{"formula": "As3 Ca2 Sr3", "sg": "P63/mcm", "case": "(0001) surface plane", "xc": "r2SCAN+rVV10", "surface formation energy [J/m2]": 0.71}
{"formula": "Be1 Hg1 Te6 Zn4", "sg": "P-421m", "case": "(001) surface plane", "xc": "r2SCAN+rVV10", "surface formation energy [J/m2]": 0.49}
{"formula": "ordered Ba0.5Ca0.5H2", "sg": "P21/m", "case": "(011) surface plane", "xc": "r²SCAN", "surface formation energy [J/m2]": 0.45}
{"formula": "Ag1 Al1 Zn1", "sg": "P-3m1", "case": "(01-11) surface plane", "xc": "r²SCAN", "surface formation energy [J/m2]": 0.83}
{"formula": "As5 Ir7 Se9 Te2", "sg": "P1", "case": "(011) surface plane", "xc": "r2SCAN+rVV10", "remark": "may be polar", "surface formation energy [J/m2]": 1.26}
{"formula": "ThZr5C5N", "sg": "P21/m", "case": "(001) surface", "xc": "r²SCAN", "surface formation energy [J/m2]": 0.74}
{"formula": "RbSr3Cu11FeO16", "sg": "Cm", "case": "(010) surface", "xc": "r²SCAN", "surface formation energy [J/m2]": 1.42}
{"formula": "Cr1 Mg11 S16 Zn4", "sg": "I4/mmm", "case": "(100) surface plane", "xc": "r²SCAN", "surface formation energy [J/m2]": 0.47}
{"formula": "ordered In1.5Al0.5O3", "sg": "R3", "case": "(11-26) surface plane", "xc": "r²SCAN", "remark": "may be polar", "surface formation energy [J/m2]": 1.53}
{"formula": "AgInSnSeS3", "sg": "Ima2", "case": "(101) surface", "xc": "r²SCAN", "surface formation energy [J/m2]": 0.41}
{"formula": "Sc4Cu3Ag", "sg": "Im-3m", "case": "(321) surface", "xc": "r²SCAN", "surface formation energy [J/m2]": 1.45}
{"formula": "Ba4 Ca8 F3 H21", "sg": "P-62m", "case": "(11-21) surface plane", "xc": "r²SCAN", "remark": "perhaps lowered by a distortion", "surface formation energy [J/m2]": 0.49}